Task: estimate the LAK on r²SCAN geometries result for an O atom (bonded to 3 Ga at 1.86 to 1.88 Å) in low-density a-InGaZnO4 model with ρ = 5.24 g·cm⁻³ (sample 7, generated by quenching, no defect introduced) (remark: such values missed their lab check; a learned potential made the glass).
Answer: nuclear quadrupole coupling constant C_Q of ¹⁷O 6.02 MHz